Within r2SCAN + T-matrix and Boltzmann transport, Er incorporated on the Si sublattice (Er_Si) in 4H-SiC (defects of charge -1 on quasi-cubic Si sites of the 4H lattice, mean over crystal directions, ignoring scattering by free carriers) (remark: this method missed its lab check on dopants that give free carriers; the defect's scattering is probably a little low) is found to have a κ_L at 300 K with 1 × 10¹⁷ defects/cm³ of 424 W m-1 K-1, a lattice thermal conductivity κ_L (300 K, 1e18 defects/cm³) of 398 W m-1 K-1, a phonon contribution to the thermal conductivity at 300 K with 1 × 10¹⁹ defects per cm³ of 297 W m-1 K-1 and a lattice thermal conductivity (LTC) with 1 × 10^20 defects/cm^3 at T = 300 K of 132 W m-1 K-1.